Simulation summary

| crystal | system | functional | zero-point vibrational energy (ZPVE) [eV] | min. harmonic vib. freq. [1/cm] | maximum harmonic vibrational wavenumber [1/cm] |
|---|---|---|---|---|---|
| gaseous Ir(NH2)2 | name: diamidoiridium | ωB97X-D3(BJ) | 1.436 | 63 | 3618 |
| gaseous Mo(CO)2(NO) | name: dicarbonyl(nitrosyl)molybdenum | ωB97X-D3(BJ) | 0.644 | 70 | 2094 |